Calculated properties

1. Sr$_2$CaAg$_2$ (P4/mbm, No. 127), neutral interstitial Ag ($\mathrm{Ag_{i}}$), 30-atom host supercell: BEEF-vdW N(E) within ~0.4 eV of E$_F$ 0.669 states/eV per atom
2. HfCo2Ni2Ga3 (P-4m2): r2SCAN N(E) within ~0.4 eV of E$_F$ 0.686 states/eV per atom
3. Ba$_3$Sr$_3$Ca$_8$ (P$\bar{1}$, No. 2), neutral Ba-site vacancy ($\mathrm{V_{Ba}}$) (next to 2 Ba, 6 Ca and 4 Sr), 28-atom host supercell: PBEsol N(E) within ~0.4 eV of E$_F$ 1.405 states/eV per atom
4. 211 MAX phase Ta$_2$AlC, Pt incorporated on the Al sublattice ($\mathrm{Pt_{Al}}$), 1/8 substitution: r²SCAN+SOC N(E) within ~0.4 eV of E$_F$ 0.342 states/eV per atom
5. Mo$_2$Pd$_{10}$Cu$_3$Ag (Amm2, No. 38): HSE06 N(E) within ~0.4 eV of E$_F$ 0.505 states/eV per atom
6. BaRh$_4$Si$_4$ (I4/m, No. 87), Ge incorporated on the Si sublattice ($\mathrm{Ge_{Si}}$), 1/12 substitution: HSE12 N(E) within ~0.4 eV of E$_F$ 0.257 states/eV per atom
7. TiCoSi$_4$ (R$\bar{3}$m, No. 166), Ge incorporated on the Si sublattice ($\mathrm{Ge_{Si}}$) (6-fold site), 1/16 substitution: LDA N(E) within ~0.4 eV of E$_F$ 0.353 states/eV per atom
8. Co$_8$Pt (I4/mmm, No. 139), neutral interstitial O ($\mathrm{O_{i}}$), 27-atom host supercell: PBEsol N(E) within ~0.4 eV of E$_F$ 1.093 states/eV per atom, spin polarization ratio near the Fermi energy -52.11 %, net spin magnetization integrated over the cell 40.91 Bohr magnetons, largest atomic spin magnetic moment 1.747 Bohr magnetons
9. Ti4Pd5Zn (P4/mmm): optPBE-vdW N(E) within ~0.4 eV of E$_F$ 1.041 states/eV per atom
10. Y$_2$Pt$_2$Pd$_4$B (I4/mmm, No. 139), neutral interstitial H ($\mathrm{H_{i}}$), 36-atom host supercell: rMS-RPBEl N(E) within ~0.4 eV of E$_F$ 0.373 states/eV per atom
11. Mg3TaIr4 (P4/mmm), neutral Mg-on-Ta antisite, 32-atom cell: OFR2 N(E) within ~0.4 eV of E$_F$ 0.365 states/eV per atom
12. Sc$_3$InO (R$\bar{3}$m, No. 166), N incorporated on the O sublattice ($\mathrm{N_{O}}$), 1/7 substitution: HSE06 N(E) within ~0.4 eV of E$_F$ 0.525 states/eV per atom